1. Cu4Au4In [I4/m]: r2SCAN absolute value of the nuclear quadrupole coupling constant of gold 63.7 MHz, Au NQR frequency ν_NQR (highest line) 34.5 MHz
2. Cs2OsCl6 [I4/mmm, #139]: r²SCAN+rVV10 absolute value of the nuclear quadrupole coupling constant of osmium 802 MHz, Os NQR frequency ν_NQR (highest line) 402 MHz
3. PdCu4Au [P2_1/m, #11]: r2SCAN absolute value of the nuclear quadrupole coupling constant of gold 22.8 MHz, Au NQR frequency ν_NQR (highest line) 11.4 MHz
4. SrAu2As4 [Fddd]: r²SCAN+rVV10 absolute value of the nuclear quadrupole coupling constant of gold 853 MHz, Au NQR frequency ν_NQR (highest line) 428 MHz
5. MgHf2Au2 [P4/mbm]: r2SCAN absolute value of the nuclear quadrupole coupling constant of hafnium 1435 MHz, Hf NQR frequency ν_NQR (highest line) 302 MHz, Au-site Vzz 15.8 ×10²¹ V/m², EFG asymmetry parameter η at the Au site 0.65, absolute value of the nuclear quadrupole coupling constant of gold 209 MHz, Au NQR frequency ν_NQR (highest line) 112 MHz
6. Pd2Au [I4/mmm, #139]: r2SCAN absolute value of the nuclear quadrupole coupling constant of gold 11.3 MHz, Au NQR frequency ν_NQR (highest line) 5.67 MHz
7. CuAuO2 [R-3m, #166]: r2SCAN absolute value of the nuclear quadrupole coupling constant of gold 325 MHz, Au NQR frequency ν_NQR (highest line) 163 MHz
8. Mg2Ir2Ga [Immm, #71]: r2SCAN absolute value of the nuclear quadrupole coupling constant of iridium 773 MHz, Ir NQR frequency ν_NQR (highest line) 390 MHz
9. SrPdAu4In [I-4m2, #119]: r2SCAN absolute value of the nuclear quadrupole coupling constant of gold 242 MHz, Au NQR frequency ν_NQR (highest line) 130 MHz
10. Ba6IrPd2 [Pnnm, #58]: r2SCAN absolute value of the nuclear quadrupole coupling constant of palladium 13.2 MHz, Pd NQR frequency ν_NQR (highest line) 3.79 MHz
11. Sc4PtAgAu2 [R-3m, #166]: r2SCAN absolute value of the nuclear quadrupole coupling constant of gold 34.6 MHz, Au NQR frequency ν_NQR (highest line) 17.3 MHz
12. SrIr2Sn2 [I4/mmm, #139]: r2SCAN absolute value of the nuclear quadrupole coupling constant of iridium 18.8 MHz, Ir NQR frequency ν_NQR (highest line) 9.42 MHz
13. CdTlSb [Pnma]: r²SCAN+rVV10 absolute value of the nuclear quadrupole coupling constant of antimony 30.2 MHz, Sb NQR frequency ν_NQR (highest line) 9.02 MHz
14. Sc2Ni3IrGe4 [P-4m2]: r2SCAN absolute value of the nuclear quadrupole coupling constant of iridium 87.0 MHz, Ir NQR frequency ν_NQR (highest line) 43.5 MHz
15. SrAuScSe3 [Cmcm]: r2SCAN absolute value of the nuclear quadrupole coupling constant of gold 148 MHz, Au NQR frequency ν_NQR (highest line) 82.9 MHz
16. HfIr2Cu [P4/mmm]: r2SCAN absolute value of the nuclear quadrupole coupling constant of iridium 242 MHz, Ir NQR frequency ν_NQR (highest line) 131 MHz
17. PdCuAgAu [P4mm, #99]: r2SCAN absolute value of the nuclear quadrupole coupling constant of gold 45.5 MHz, Au NQR frequency ν_NQR (highest line) 22.7 MHz
18. La2MnIr3Si4 [P-4m2, #115]: r2SCAN absolute value of the nuclear quadrupole coupling constant of manganese 5.32 MHz, Mn NQR frequency ν_NQR (highest line) 1.50 MHz
19. La3Ir4Sn4 [I-43m, #217]: r2SCAN absolute value of the nuclear quadrupole coupling constant of iridium 76.6 MHz, Ir NQR frequency ν_NQR (highest line) 38.3 MHz
20. CrNiPt2 [I4/mmm, #139]: r2SCAN absolute value of the nuclear quadrupole coupling constant of nickel 3.44 MHz, Ni NQR frequency ν_NQR (highest line) 1.73 MHz, Pt-site Vzz 7.75 ×10²¹ V/m², EFG asymmetry parameter η at the Pt site 0.23
21. RhSnIrO6 [P4_2nm, #102]: r2SCAN absolute value of the nuclear quadrupole coupling constant of iridium 315 MHz, Ir NQR frequency ν_NQR (highest line) 176 MHz